Crystal	Symmetry	Method	Result
Pt2PdLaSi2	P-3m1, trigonal	DFT (r2SCAN)	G-modulus 51.1 GPa; modulus of elasticity in tension 137 GPa; Poisson's ratio 0.34; crystallographic density Dx 10.6 g/cm^3; B 144 GPa; universal anisotropy 1.3
Ca3YRh8	R3m	DFT (r2SCAN)	density of electronic states at εF 0.92 per eV per atom
Np3AcTl4O12	Im-3m, cubic	hybrid DFT (HSE06)	theoretical Eg 2.76 eV
V4NiCuO12	C2, monoclinic	r²SCAN+U	energy separation between the spin-up and spin-down valence band maxima 0.11 eV; opposite-spin conduction band edge above the CBM 0.87 eV
AgMg3Sc	C2/m, monoclinic	DFT (r2SCAN)	avg. Bader vol. (Sc) 22.5 Å³; avg. Bader vol. (Mg) 15.1 Å³; avg. Bader vol. (Ag) 38.6 Å³
TlAlPo2	I4/mcm	r²SCAN+rVV10 shifted to the HSE06 gap	theoretical absorption onset relative to the band gap 0.44 eV; direct optical absorption onset E_onset at 10 μm⁻¹ 1.85 eV; absorption coefficient at 589 nm from direct transitions 21 per μm; theoretical maximum power conversion efficiency of a 0.5 μm thick solar cell from direct absorption 13.2 %
ScMgAg2F7	Imm2, orthorhombic	r²SCAN + spin-orbit coupling	energy separation of the spin-split valence bands 0.00 meV; energy separation of the spin-split conduction bands 0.00 meV
Pd2NiTe2	Ibam, orthorhombic	DFT (r2SCAN)	avg. Bader vol. (Ni) 11.8 Å³; avg. Bader vol. (Pd) 17.6 Å³; avg. Bader vol. (Te) 23.1 Å³
TiSrTlCl6	Cc, monoclinic	r²SCAN+U+rVV10	valence-band effective DOS at 300 K 2.1e+20 cm⁻³; splitting between the top valence band and the next same-spin band 0.00 eV; ΔE to VB top of opposite spin 1.36 eV
Pd2RhSrB	P4/mmm, tetragonal	DFT (r2SCAN)	NN Rh–B separation 2.10 Å; NN Pd–B separation 2.18 Å; NN Sr–Pd separation 3.03 Å
V6SnSb	Pm-3	DFT (r2SCAN)	theoretical SOC-corrected band gap 0.00 eV
LaMgRhIn3	Pmma	DFT (r2SCAN)	Mg NQCC (absolute value) 14.1 MHz; max. NQR freq. (Mg) 4.24 MHz; principal component of the electric field gradient at the rhodium site -2.81 ×10²¹ V/m²; ηQ(Rh) 0.89
Ga6Sc5Ca	C2/m, monoclinic	DFT (r2SCAN)	density of electronic states at εF 0.49 per eV per atom
CaHfGe2O7	C2	DFT (r2SCAN)	hole effective mass mh* at 2° to the [10−1] axis 1.4 mₑ; hole effective mass mh* at 18° to the [101] axis 6.7 mₑ; mh* (∥ b) 8.9 mₑ
Sm3CuSiS7	P63	DFT (r2SCAN)	conduction-band density-of-states effective mass 1.3 mₑ; conduction-band effective DOS at 300 K 3.5e+19 cm⁻³; energy separation to the next conduction band 0.56 eV; effective mass (holes) 1.7 mₑ; hole density-of-states effective mass 2.8 mₑ; valence-band effective DOS at 300 K 1.2e+20 cm⁻³
AlGa2Pt4La	R-3m, rhombohedral	DFT (r2SCAN)	colour parameter L* 83; CIELAB a* -1; color parameter b* 12; C* 12
AlCu2Sc6	Immm, orthorhombic	DFT (r2SCAN)	V/N 20.6 Å³ per atom
tetragonal AgTmTe2	-	r²SCAN+rVV10	K0 51 GPa
Y2RhPt	Amm2	DFT (r2SCAN)	elastic stiffness constant C44 31.6 GPa; elastic stiffness constant C55 50.0 GPa; elastic stiffness constant C66 45.7 GPa
ScY3	P-6m2, hexagonal	DFT (r2SCAN)	magnetization 0.25 T; spin polarization of the density of states at the Fermi level 0.0 %
U2ThK3O9	P3m1, trigonal	hybrid DFT (HSE06)	theoretical Eg 2.81 eV
Hf2Rh2In	P4/mbm	DFT (r2SCAN)	density of electronic states at εF 0.56 per eV per atom
ZnPt6Ta	P4/mmm, tetragonal	DFT (r2SCAN)	real part of the dielectric constant at a wavelength of 633 nm 11; imaginary part of the dielectric constant at a wavelength of 633 nm 29
HoZrSb	I4/mmm	r²SCAN+rVV10	first-neighbor distance r(Zr–Zr) 3.00 Å; NN Zr–Sb separation 3.06 Å; NN Ho–Sb separation 3.08 Å